gas-phase dissociation AlMe2Br → AlMe2 + Br by ωB97M-V//ωB97X-D3(BJ) (remark: not checked against measurements) -> bond dissociation energy at 0 K 4.59 eV
regular B-N bond near the interface of h-BN on monolayer MoS2, 1.8 Å into the h-BN from interface 1, total charge 0, reaction: among the atoms of B-N + H2, a step that breaks H-H and forms B-H and N-H by HISS (remark: one path at one site in one model; a more direct path may be much lower; an end point may not be fully relaxed; may include a change elsewhere in the stack; not checked against measurements) -> activation energy of the forward reaction 1.84 eV, reverse reaction barrier 0.60 eV
CaSi2 [R-3m], randomly placed Ca vacancies, 6.1 per 100 lattice sites, or 18% of the Ca sites by PBEsol -> shortest Ca–Ca distance 3.72 angstrom, d_min(Ca–Si) 2.88 angstrom, shortest Si–Si distance 2.30 angstrom
amorphous HfO2 surface with an OH density of 6.7 nm⁻², reaction O-H* + Si(nPr)(OMe)3 → O-Si(nPr)(OMe)2* + MeOH (Si(nPr)(OMe)3 = trimethoxy(propyl)silane), 1.19 nm² cell, gas at 10 Pa by transition-state theory on rev-vdW-DF2//r²SCAN+rVV10 (remark: not checked against measurements; one patch of a glass that a learned potential made; other bonds change too) -> EA (Arrhenius) for volatile product desorption at 250 °C 0.59 eV, log10 of the first-order rate constant for desorption of the gaseous product in s⁻¹ at 250 °C 11.8
4H-silicon carbide [No. 186], vacancy–B complex (V_{C}–B_{C}), in the lowest form on its migration path by PBEsol (remark: a rival form or path lies close; not checked against measurements) -> relaxation volume ΔV_rel of the -1 charge state, Fermi energy at the valence band edge 2.0 Å³, relaxation volume in charge state -1 with the Fermi level at the conduction band minimum 1.9 Å³
bcc-Mo(110)/TaN/bcc-Mo(110) with a roughly 15 Å melt-quenched TaN layer, the lowest in energy of 3 small samples, listed from the bottom up, close-packed rows parallel by r2SCAN (remark: this method missed its lab check; a learned potential made the glass; it has moments that may be an artifact) -> W_sep,rigid at the weakest cut 4.82 J/m2, relaxed work of separation at the weakest unrelaxed cut 3.05 J/m2, rigid work of separation between the lower Mo and the TaN 5.30 J/m2, rigid W_sep at the TaN/upper Mo interface 5.97 J/m2
extra Li atom in organosilicate glass (SiCOH) with one methyl group to each Si, charge +1, Fermi level at mid-gap, mean over cells' lowest sites by HSE06 on r²SCAN geometries (remark: not checked against measurements; the glass is a bond-switching model) -> solution energy referenced to the isolated Li atom -2.98 eV
amorphous SiO2 with 4.1 × 10¹⁴ Si-CH3 groups/cm², etch step (*O)3Si(CH3) + HF(g) + H2O(g) → (*O)2SiF(CH3) + *OH + H2O(g) (HF breaking the Si-O back bond, with H2O as the proton's relay), at the Si that starts bonded to O at 1.61, O at 1.64, O at 1.66 and C at 1.84 Å, whose 1.66 Å bond breaks, 1.45 nm² cell by transition-state theory on r²SCAN+rVV10 (remark: this method missed its lab check on barriers; may include the release of crowding strain; one patch of a glass that a learned potential made; one site of one small amorphous model) -> log₁₀[k(25 °C)/s⁻¹] for reaction from the adsorbed complex -5.4, log₁₀[k(250 °C)/s⁻¹] for reaction from the adsorbed complex 1.3, log₁₀[k(600 °C)/s⁻¹] for reaction from the adsorbed complex 4.8
Re substituting for Mo at the Σ9 (114)[1-10] symmetric tilt grain boundary in bcc Mo, one Re atom per 0.21 nm² of boundary, pulled along its normal at 0 K with the lateral lattice held, 36-site bicrystal 4.5 Å across at its narrowest with boundaries 14 Å apart, strain counted from the clean bicrystal's length by r2SCAN (remark: not fully relaxed) -> largest void radius r_void to the nearest atomic center at ε = 15% 2.9 angstrom, largest lateral slip between neighbouring atoms (at 15% strain) 0.2 Å
fluorite calcium fluoride, interstitial O atom (O_{i}) by HSE06 (remark: a lower state may be missing; the guest may have taken a host atom's site; the host's gap may be too narrow; this method missed its lab check) -> acceptor ionization energy (0/-) 3.85 eV, (0/-) thermodynamic transition level below the conduction band edge 5.59 eV, (-/2-) thermodynamic transition level above the valence band edge 4.98 eV, (-/2-) thermodynamic transition level below the conduction band edge 4.47 eV
ordered InAs0.25P0.75 [No. 215], interstitial Mo atom (Mo_{i}), an ordered alloy by r²SCAN+rVV10 with HSE06 band edges (remark: a lower state may be missing; a charge may not be stable) -> zero-phonon line (ZPL) for hole capture at q = +1 0.76 eV, Franck–Condon shift for hole capture at charge +1 0.15 eV, mean phonon energy of the q → q + 1 hole-capture transition with q = +1 19 meV, Huang–Rhys factor S (lower bound, hole capture, q = +1) 8.1, classical hole capture barrier (q = +1) 0.59 eV, luminescence band width at 300 K for capture of a hole by the defect with charge +1 0.22 eV
germanium, interstitial F atom (F_{i}), in its lowest form at each charge by r2SCAN (remark: one charge would lose its carrier to a band) -> (+/-) thermodynamic transition level above the valence band edge -0.07 eV, pressure coefficient of ε(+1/-1) − EV -38 meV/GPa, pressure coefficient of the depth of the (+1/-1) charge transition level below the conduction band edge 85 meV/GPa
In- and Ta-codoped o-HfO2 (Pca2₁), In at 3.12% and Ta at 3.12% of the cation sublattice, stress-free, one quasi-random Hf30InTaO64 cell, uniform polarization reversal with oxygen crossing the cation planes, through Pbcm by HSE06 on r²SCAN+rVV10 geometries (remark: not checked against measurements) -> energy barrier to polarisation reversal, ΔEb 196.8 meV per formula unit
diamond cubic Si [Fd-3m], C on Si's site next to interstitial Cr, charge 0, spin 2, about Cs symmetry, nucleus: Si with 4 Si at 2.35 to 2.38 Å, 5.02 Å from the atom with the most spin, mean of 2 alike by HSE06 (remark: the isotropic part lacks core polarization) -> smallest-magnitude principal value of the ²⁹Si hyperfine tensor -4.91 MHz, ²⁹Si A-tensor principal component of second-largest magnitude -5.00 MHz, ²⁹Si principal hyperfine coupling constant of largest magnitude -6.13 MHz
wurtzite AlN with Mg on 8.33% of the cation sites and Zr on 8.33% of the cation sites, (0001) film at -2% biaxial strain, one quasi-random Al40Mg4Zr4N48 cell by r2SCAN (remark: the same calculation in r2SCAN+rVV10 missed its lab check) -> electromechanical coupling coefficient k_t² 5.8 %
aluminum nitride, N–H complex (N_{i}–H_{i}), charge -1, spin 1/2, about Cs symmetry, nucleus: N with 1 H at 1.01 Å and 3 Al at 1.78 to 1.95 Å, part of the defect, 2.0 Å from the atom with the most spin by HSE06 (remark: this charge is never the stable one) -> ¹⁴N isotropic hyperfine coupling constant 109 MHz, nitrogen-14 anisotropic hyperfine parameter (A∥ − a)/2 8.95 MHz, ¹⁴N quadrupole coupling constant e²qQ/h 3.64 MHz, EFG asymmetry parameter η 0.31, local spin population from Voronoi analysis 0.174 electrons, Ns↑ − Ns↓ in the atom's PAW sphere 0.036 electrons
platinum [No. 225], adsorbed H* on the (111) facet, unreconstructed, with the B step (close-packed, with a triangular microfacet), on the vicinal (332) surface with terraces 12.8 Å wide, one H per 8.3 Å of step, with H at the step, bonded to 1 Pt of the step's edge and 2 Pt of the step's foot by PBEsol (remark: not checked against measurements; on a coarse k-mesh; may be a saddle) -> energy above the most favorable binding site at the step 0.29 eV
β-Si3N4(0001) surface with 6.0 NH2 and 6.0 NH groups per nm², C atom (in C2H7AlN; bonded to 2 H, C and Al) of the adsorbed product of the step N-AlEt2* + NH3 → N-AlEt(NH2)* + C2H6 (earlier: AlEt3 monomer binds at N-H and loses Et as C2H6), coverage 0.67 per nm² by r²SCAN ΔSCF on r²SCAN+rVV10 geometries (remark: its lab check passed, but had no case like this; the product may have lower forms) -> C 1s XPS binding energy referred to the vacuum level of the surface before adsorption and calibrated to a single measured peak 287.42 eV
gas-phase reaction YCl → Y + Cl by PBE0-D3(BJ) -> d(Y-Cl) to the leaving ligand in the reactant 2.382 angstrom, total Mayer-Wiberg bond order to the leaving ligand 1.13, relaxed force constant of the cleaved bond, before cleavage 207 N/m, sum of Bader atomic charges over the leaving ligand in the reactant -0.73 e, vertical bond dissociation energy, electronic energy only 509 kJ/mol
(01-12) surface of α-AlF3 at its hexacoordinate site, ligand transfer F* + GeCl4 → Cl* + GeFCl3, which hands Cl to a top Al atom (originally bonded to 6 F), 1.92 nm² cell by r²SCAN+rVV10 (remark: not checked against measurements) -> reactant adsorption energy before reaction (negative means binding) -0.73 eV, energy of the separated products relative to the separated reactants 0.43 eV, energy of reaction from the isolated reactants to the adsorbed products, without desorption -0.95 eV, product desorption energy 1.38 eV
(110)-oriented SrTiO3/SrZrO3 perovskite superlattice, 1 and 1 cation planes in turn, stress-free, space group P21, pseudocubic axes a ≤ b, single domain at 0 K and fixed strain by r²SCAN+rVV10 with PBEsol's Born charges and ε∞ (remark: this method missed its lab check; the cell is polar, so this may be a frozen ferroelectric's response; omits the quantum motion that keeps real SrTiO3 non-polar) -> effective dielectric permittivity across the layers for a field swing of ±1 MV/cm 58.2, field-induced out-of-plane polarization at 1 MV/cm 5.06 μC cm⁻², stored energy density ∫E dP from 0 to 1 MV/cm normal to the layers 2.53 J/cm³
amorphous In-Ga-Zn-O (In:Ga:Zn = 5:1:6), O atom (bonded to 2 In and 1 Zn; to 2 In and 2 Zn without the defect; 2.92 Å from the defect) at an O vacancy holding two H (charge +2; as one H on metal and a hydroxyl; the missing O was bonded to 2 In and 1 Ga; nearest metals Ga at 1.7 Å, In at 2.1 Å, Zn at 3.2 Å, In at 3.3 Å and Zn at 3.4 Å) by HSE06 on r²SCAN geometries (remark: such values missed their lab check; a learned potential made the glass) -> ¹⁷O QCC (C_Q) 4.35 MHz
bare W(110), trimethylaluminium adsorbed on a full inhibitor layer of aniline (bound by aniline → C6H6N* + ½ H2; 2.0 per nm²), less one molecule per cell,, 1.48 nm² cell by optB88-vdW//r²SCAN+rVV10 (remark: not checked against measurements) -> molecular adsorption energy (negative if bound) -1.84 eV
Ni_5 cluster on the clean TiN(100) surface, lowest flat-lying form by r²SCAN+rVV10 -> shortest Ni-Ni bond length in the cluster 2.35 angstrom, shortest distance to a surface N atom 1.78 angstrom, overall charge state of the cluster from Bader charge analysis -0.46 e, cluster net spin magnetic moment from Hirshfeld analysis 1.6 μB, adhesion energy relative to the free cluster frozen in its supported geometry (positive = bound) 9.29 eV